Calculated properties

[DLPNO-CCSD(T)/CBS//B3LYP-D4 plus ωB97M-V/SMD solvation] F⁻-mediated scission of the Si-Si σ bond in SiH3-SiH3 in water (cluster model of silicon), 2 added explicit waters, c(etchant) = 1 mol/L, along the associative path (remark: this method missed its lab check): ΔGPC relative to isolated reactants (T = 25 °C) = -44.0 kJ mol⁻¹
[ωB97M-V/C-PCM//B3LYP-D4] aqueous cleavage of the Si-Si bond of Si(NH2)3-SiH3 (a cluster model of silicon-rich nitride) by water, associative reaction in pure water with 3 more waters included explicitly (remark: this method missed its lab check): ΔGPC relative to isolated reactants (T = 25 °C) = -108.4 kJ mol⁻¹
[r2SCAN-D4/SMD//B3LYP-D4] aqueous reaction Si(NH2)3-N(SiH3)2 + NH2O⁻ (Si–N scission, SiN_x cluster model), 3 added explicit waters, c(etchant) = 1 mol/L, along the associative path (remark: this method missed its lab check): ΔGPC relative to isolated reactants (T = 25 °C) = -20.7 kJ mol⁻¹
[DLPNO-CCSD(T)/CBS//B3LYP-D4 plus ωB97M-V/SMD solvation] the aqueous cleavage of the Si-Si bond of SiH(SiH3)2-SiH3 (a cluster model of silicon) by OH⁻, no further explicit waters, etchant at 1 mol/L, associative path (remark: this method missed its lab check; with so few waters the separated reactants lie too high, so the etchant seems too reactive): ΔGPC relative to isolated reactants (T = 25 °C) = -77.2 kJ mol⁻¹
[PBE0-D3(BJ)/SMD//B3LYP-D4] H3PO4-mediated aqueous cleavage of the Si-O bond of SiF-O at one corner of the Si6O9 triangular-prism cluster, on its lateral edge, with H at the remaining corners (SiO2 model), 3 added explicit waters, c(etchant) = 1 mol/L, along the associative path (remark: this method missed its lab check): ΔGPC relative to isolated reactants (T = 25 °C) = 17.6 kJ mol⁻¹
[LC-ωPBE-D3(BJ)/SMD//B3LYP-D4] the aqueous cleavage of the Si-O bond of SiF3-OSiH3 (a cluster model of SiO2) by F⁻, 2 further explicit waters, etchant at 1 mol/L, associative path (remark: this method missed its lab check): ΔGPC relative to isolated reactants (T = 25 °C) = -29.4 kJ mol⁻¹
[r2SCAN-D4/SMD//B3LYP-D4] the aqueous cleavage of the In-O bond of In(OH)2(H2O)-OGa(OH)2(H2O) (a cluster model of an oxide of In, Ga, Zn or Sn, such as IGZO or ITO) by HF2⁻, 3 further explicit waters, etchant at 1 mol/L, a path on which the metal first binds the new group (remark: this method missed its lab check; includes the metal's uptake of water; the metal may hold too few waters; forms with a further bridge, which can be much lower, were left out): ΔGPC relative to isolated reactants (T = 25 °C) = -69.2 kJ mol⁻¹
[ωB97M-V/C-PCM//B3LYP-D4] aqueous cleavage of the Si-O bond of Si(CH2OH)(OH)2-OSiH3 (a cluster model of a low-k film or a silane's monolayer) by HF, 3 added explicit waters, c(etchant) = 1 mol/L, along the associative path (remark: this method missed its lab check): ΔGPC relative to isolated reactants (T = 25 °C) = 11.0 kJ mol⁻¹
[r2SCAN-D4/SMD//B3LYP-D4] Ge–Si bond cleavage in GeH(OH)2-SiH3 (a cluster model of SiGe) by aqueous F⁻ in the presence of NH4⁺, with 3 extra water molecules treated explicitly, 1 mol L⁻¹ preassembled etchant, via an associative pathway (remark: this method missed its lab check): ΔGPC relative to isolated reactants (T = 25 °C) = 14.6 kJ mol⁻¹
[r2SCAN-D4/SMD//B3LYP-D4] B–N bond breaking in the BN model cluster B(NH2)2–NHB(NH2)2 by F⁻ in water, 3 added explicit waters, c(etchant) = 1 mol/L, along the associative path (remark: this method missed its lab check): ΔGPC relative to isolated reactants (T = 25 °C) = 40.7 kJ mol⁻¹
[r2SCAN-D4/SMD//B3LYP-D4] HF/H3PO4-induced Si–O scission in Si(OSiH3)(OH)2-OSiH3 (a cluster mimicking SiO2) in aqueous medium, with 3 extra water molecules treated explicitly, 1 mol L⁻¹ preassembled etchant, via an associative pathway (remark: this method missed its lab check): ΔGPC relative to isolated reactants (T = 25 °C) = 7.9 kJ mol⁻¹
[ωB97M-V/SMD//B3LYP-D4] F⁻-mediated splitting of Zr(OH)F2-OZr(OH)3 (ZrO2 model cluster) at its Zr–O bond under aqueous conditions, 1 M etchant, 3 more waters treated explicitly, bond from the metal to the incoming group forms first (remark: this method missed its lab check; includes the metal's uptake of water; the metal may hold too few waters; forms with a further bridge, which can be much lower, were left out): ΔGPC relative to isolated reactants (T = 25 °C) = -90.1 kJ mol⁻¹
[ωB97M-V/C-PCM//B3LYP-D4] the aqueous cleavage of the In-O bond of InF2(H2O)-OIn(OH)2(H2O) (a cluster model of In2O3) by OH⁻, 3 further explicit waters, etchant at 1 mol/L, hydrolysis (remark: this method missed its lab check; includes the metal's uptake of water; the metal may hold too few waters; forms with a further bridge, which can be much lower, were left out): ΔGPC relative to isolated reactants (T = 25 °C) = -110.2 kJ mol⁻¹
[ωB97M-V/C-PCM//B3LYP-D4] aqueous-phase Si–H bond breaking induced by OH⁻ in the SiH(GeH3)(OH)–H cluster representing SiGe, 3 added explicit waters, c(etchant) = 1 mol/L, along the associative path (remark: this method missed its lab check): ΔGPC relative to isolated reactants (T = 25 °C) = -91.5 kJ mol⁻¹
[ωB97M-V/SMD//B3LYP-D4] cleavage of the Ga–O bond of Ga(OH)2(H2O)–OSi(OH)3, a molecular model of gallium silicate, by HF together with H3O⁺ in water, with 3 extra waters treated explicitly, 1 mol L⁻¹ preassembled etchant, metal first coordinates the incoming group (remark: this method missed its lab check; includes the metal's uptake of water; the metal may hold too few waters; forms with a further bridge, which can be much lower, were left out): ΔGPC relative to isolated reactants (T = 25 °C) = -44.9 kJ mol⁻¹
[r2SCAN-D4/SMD//B3LYP-D4] the aqueous cleavage of the Al-O bond of [Al(OH)3-OSi(OH)3]⁻ (a cluster model of a silicate of Al) by OH⁻, 3 further explicit waters, etchant at 1 mol/L, hydrolysis (remark: this method missed its lab check; continuum solvation is poor at so high a charge; includes the metal's uptake of water; the metal may hold too few waters; forms with a further bridge, which can be much lower, were left out): ΔGPC relative to isolated reactants (T = 25 °C) = 2.8 kJ mol⁻¹